Simulation summary

[r2SCAN + spin-orbit coupling + Boltzmann transport with a constant mean free path] Li2Sb (space group P-62c), r2SCAN lattice parameters and atomic positions (remark: the same calculation in r2SCAN missed its lab check; a component's sign depends on the scattering that is assumed; may not be converged; so anisotropic that a polycrystal's value can lie far from the mean): weak-field ordinary Hall coefficient at 295 K with the magnetic field along the a axis = 20.9 ×10⁻¹⁰ m³/C, 295 K low-field ordinary Hall coefficient (B along c, electrons negative, holes positive) = 177 ×10⁻¹⁰ m³/C, direction-averaged initial slope dρ_H/dB of the ordinary Hall resistivity at 295 K (negative if electron-like) = 73.0 ×10⁻¹⁰ m³/C
[LAK + Boltzmann transport with a constant relaxation time] SrCd (space group Pm-3m), r2SCAN structure (remark: the same calculation in r2SCAN missed its lab check on Hall coefficients for a constant mean free path): normal Hall coefficient at 295 K (low field, negative for n-type conduction) = 0.477 ×10⁻¹⁰ m³/C
[LAK + Boltzmann transport with a constant relaxation time] BaOs4Sb12 (space group Im-3), r2SCAN lattice parameters and atomic positions (remark: the same calculation in r2SCAN missed its lab check on Hall coefficients for a constant mean free path): normal Hall coefficient at 295 K (low field, negative for n-type conduction) = 8.00 ×10⁻¹⁰ m³/C
[r2SCAN + Boltzmann transport with a constant mean free path] CaRu2Ge2 (space group I4/mmm), r2SCAN lattice parameters and atomic positions (remark: this method missed its lab check; so anisotropic that a polycrystal's value can lie far from the mean): weak-field ordinary Hall coefficient at 295 K with the magnetic field along the a axis = -12.9 ×10⁻¹⁰ m³/C, 295 K low-field ordinary Hall coefficient (B along c, electrons negative, holes positive) = 2.59 ×10⁻¹⁰ m³/C, direction-averaged initial slope dρ_H/dB of the ordinary Hall resistivity at 295 K (negative if electron-like) = -7.74 ×10⁻¹⁰ m³/C
[r2SCAN + Boltzmann transport with a constant relaxation time] CaNiGa2 (space group Cmcm), DFT-r2SCAN optimised structure, a_0 < c_0 < b_0 (remark: this method missed its lab check on Hall coefficients for a constant mean free path): weak-field ordinary Hall coefficient at 295 K with the magnetic field along the a axis = 0.004 ×10⁻¹⁰ m³/C, weak-field ordinary Hall coefficient at 295 K with the magnetic field along the b axis = 2.86 ×10⁻¹⁰ m³/C, 295 K low-field ordinary Hall coefficient (B along c, electrons negative, holes positive) = -0.121 ×10⁻¹⁰ m³/C, direction-averaged initial slope dρ_H/dB of the ordinary Hall resistivity at 295 K (negative if electron-like) = 0.913 ×10⁻¹⁰ m³/C
[HSE06 + Boltzmann transport with a constant relaxation time] Sr2Rh (space group Fm-3m), r2SCAN lattice parameters and atomic positions (remark: the same calculation in r2SCAN missed its lab check on Hall coefficients for a constant mean free path; the lattice has imaginary phonons at 295 K in one or more functionals): normal Hall coefficient at 295 K (low field, negative for n-type conduction) = -2.40 ×10⁻¹⁰ m³/C
[LAK + Boltzmann transport with a constant relaxation time] Pd2Be (space group I4/mmm), r2SCAN lattice parameters and atomic positions (remark: the same calculation in r2SCAN missed its lab check on Hall coefficients for a constant mean free path; a component's sign depends on the scattering that is assumed): weak-field ordinary Hall coefficient at 295 K with the magnetic field along the a axis = -0.782 ×10⁻¹⁰ m³/C, 295 K low-field ordinary Hall coefficient (B along c, electrons negative, holes positive) = -0.258 ×10⁻¹⁰ m³/C, direction-averaged initial slope dρ_H/dB of the ordinary Hall resistivity at 295 K (negative if electron-like) = -0.608 ×10⁻¹⁰ m³/C
[r2SCAN + spin-orbit coupling + Boltzmann transport with a constant relaxation time] Mg3Sn (space group P63/mmc), r2SCAN lattice parameters and atomic positions (remark: the same calculation in r2SCAN missed its lab check on Hall coefficients for a constant mean free path; a component's sign depends on the scattering that is assumed): weak-field ordinary Hall coefficient at 295 K with the magnetic field along the a axis = -1.06 ×10⁻¹⁰ m³/C, 295 K low-field ordinary Hall coefficient (B along c, electrons negative, holes positive) = 1.21 ×10⁻¹⁰ m³/C, direction-averaged initial slope dρ_H/dB of the ordinary Hall resistivity at 295 K (negative if electron-like) = -0.300 ×10⁻¹⁰ m³/C
[r2SCAN + Boltzmann transport with a constant relaxation time] Re3P4 (space group C2/m), r2SCAN-optimized geometry with lattice parameters b < c < a (remark: this method missed its lab check on Hall coefficients for a constant mean free path; the mean Hall coefficient's sign depends on the scattering that is assumed; so anisotropic that a polycrystal's value can lie far from the mean): direction-averaged initial slope dρ_H/dB of the ordinary Hall resistivity at 295 K (negative if electron-like) = 0.170 ×10⁻¹⁰ m³/C
[PBEsol + Boltzmann transport with a constant mean free path] LuCuAs2 (space group P4/nmm), r2SCAN lattice parameters and atomic positions (remark: the same calculation in r2SCAN missed its lab check; the mean Hall coefficient's sign depends on the scattering that is assumed; so anisotropic that a polycrystal's value can lie far from the mean): weak-field ordinary Hall coefficient at 295 K with the magnetic field along the a axis = 1.63 ×10⁻¹⁰ m³/C, 295 K low-field ordinary Hall coefficient (B along c, electrons negative, holes positive) = 2.23 ×10⁻¹⁰ m³/C, direction-averaged initial slope dρ_H/dB of the ordinary Hall resistivity at 295 K (negative if electron-like) = 1.83 ×10⁻¹⁰ m³/C
[HSE06 + Boltzmann transport with a constant mean free path] Hf2In5 (space group P4/mbm), r2SCAN lattice parameters and atomic positions (remark: the same calculation in r2SCAN missed its lab check; so anisotropic that a polycrystal's value can lie far from the mean): weak-field ordinary Hall coefficient at 295 K with the magnetic field along the a axis = 9.59 ×10⁻¹⁰ m³/C, 295 K low-field ordinary Hall coefficient (B along c, electrons negative, holes positive) = 1.87 ×10⁻¹⁰ m³/C, direction-averaged initial slope dρ_H/dB of the ordinary Hall resistivity at 295 K (negative if electron-like) = 7.02 ×10⁻¹⁰ m³/C
[r2SCAN + Boltzmann transport with a constant mean free path] YNiB4 (space group I4/mmm), r2SCAN structure (remark: this method missed its lab check; a component's sign depends on the scattering that is assumed): weak-field ordinary Hall coefficient at 295 K with the magnetic field along the a axis = -1.56 ×10⁻¹⁰ m³/C, 295 K low-field ordinary Hall coefficient (B along c, electrons negative, holes positive) = -9.82 ×10⁻¹⁰ m³/C, direction-averaged initial slope dρ_H/dB of the ordinary Hall resistivity at 295 K (negative if electron-like) = -4.32 ×10⁻¹⁰ m³/C